Ca–W pair (neutral atoms, isolated), spin-polarized (unrestricted), lowest state found by scalar-relativistic PBE0 (remark: unlike r2SCAN's) -> N↑ − N↓ at 1.4 Å separation 2, N↑ − N↓ at 1.5 Å separation 2, N↑ − N↓ at 1.6 Å separation 2, N↑ − N↓ at 1.8 Å separation 2
MnP-type RhSb, r2SCAN-relaxed structure, b < a < c by r2SCAN meta-GGA -> Sharvin conductance per unit area through the (001) plane 0.355 ×10¹⁵ S/m², Sharvin conductance per unit area through the (100) plane 0.325 ×10¹⁵ S/m², Sharvin conductance per unit area through the (010) plane 0.369 ×10¹⁵ S/m², Sharvin conductance per unit area through the (110) plane 0.369 ×10¹⁵ S/m², Sharvin conductance per unit area through the (101) plane 0.359 ×10¹⁵ S/m², Sharvin conductance per unit area through the (011) plane 0.376 ×10¹⁵ S/m²
tetragonal (P42/nmc) HfO2 with In on 18.8% of the cation sites and compensating vacancies on 4.69% of the O sites, stress-free, one quasi-random Hf26In6O61 cell by r²SCAN+rVV10 (remark: the tetragonal cell is distorted, and is tetragonal only on average) -> volume per cation 33.09 Å³
parallel-stacked bilayer MoSe2 in AbA BcB registry, +2% equibiaxial strain, bottom-up stacking notation, uppercase anions by rev-vdW-DF2 (remark: not checked against measurements) -> ΔV (top vacuum − bottom vacuum) -62.5 mV, frequency of the shearing vibration between rigid layers 18.4 cm^-1, interlayer breathing frequency ωLB in the rigid-layer model 30.3 cm^-1, VB splitting at K (top two bands) 68 meV, V_top − V_bottom (mean electrostatic potential at each layer's atoms) -60.1 mV
Ru(0001), with a full layer of H in fcc hollows, reaction HfCl4 → HfCl3* + Cl*, 1.01 nm² cell by r²SCAN+rVV10 -> dTS(Hf–Cl) of the bond cleaved in the reaction 3.21 Å, lower bound on the magnitude of the imaginary vibrational frequency at the transition state 61 cm^-1, zero-point vibrational energy (ZPVE) correction to the transition-state energy vs separated reactants 0.04 eV
ZrO2 with molybdenum on 6.25% of its cation sites and charge-compensating vacancies on 3.12% of its cation sites, in the polar orthorhombic Pca2_1 phase, zero stress, single Zr29Mo2O64 SQS, homogeneous polarization switching via the tetragonal phase by DFT-LDA (remark: the same calculation in r2SCAN+rVV10 missed its lab check; real films switch at far lower fields) -> ideal coercive field from the steepest point of the switching energy profile, forward 11.4 MV/cm, homogeneous-switching coercive field from the path's steepest slope, backward 9.0 MV/cm
zinc-blende carborundum, Pt incorporated on the C sublattice, q = +1, 1 unpaired spin, defect density 1e20 cm⁻³, without phonon-carrier scattering by HSE06 (partly with r²SCAN force constants) + T-matrix and Boltzmann transport (remark: the same calculation in r2SCAN missed its lab check on dopants that give free carriers; the defect's scattering is probably a little low; leaves out scattering by the defect's spin or reorientation; from a small supercell, whose images affect the defect strongly) -> LTC at 300 K with the defect modelled solely by changes in interatomic force constants 275 W/m·K
rutile TiO2, (110) film clamped to the lattice of WO2, space group Imma, the ideal rutile cell's axes a ≤ b, single domain at 0 K and fixed strain by DFT-LDA (remark: the same calculation in r2SCAN+rVV10 missed its lab check; undoped rutile TiO2 comes out much too soft) -> lowest principal static dielectric constant 31.0, middle eigenvalue of the static dielectric tensor 58.1, largest principal zero-frequency dielectric constant 83.6
exchange reaction GaF3(g) + Al(C2H5)3(g) → Ga(C2H5)F2(g) + Al(C2H5)2F(g) by PW6B95-D3(BJ)//ωB97X-D3(BJ) (remark: not checked against measurements) -> ΔrH(298 K) -148.4 kJ/mol
atomic F adsorbed on Ni/Si-terminated NiSi(010) (axes b < a < c) by RPBE//rev-vdW-DF2 (remark: the same calculation in rev-vdW-DF2 missed its lab check on binding energies) -> harmonic-oscillator adsorption free energy at 10 Pa, 200 °C -3.97 eV, harmonic-oscillator adsorption free energy at 10 Pa, 300 °C -3.76 eV, harmonic-oscillator adsorption free energy at 10 Pa, 400 °C -3.55 eV
cubic ceric oxide, Zn incorporated on the Ce sublattice by DD-RSH-CAM -> maximum stable charge state 4 e, minimum stable charge state -2 e
adsorbate-free Cu (111) facet, Fe atom (in C4FeO4; bonded to 4 C, and to 3 Cu of the surface) of reacted Fe(CO)5 (split into C4FeO4 (on Cu) and CO (on Cu)), coverage = 1.14/nm2 by PBEsol ΔSCF on r²SCAN+rVV10 geometries (remark: its lab check passed, but had no case like this; its calibration, in a metal, may not carry over; other products may be lower; less sure for a transition metal in a compound) -> binding energy of the Fe 2p3/2 photoemission line (zero at the Fermi level, calibrated using one measured line) 707.88 eV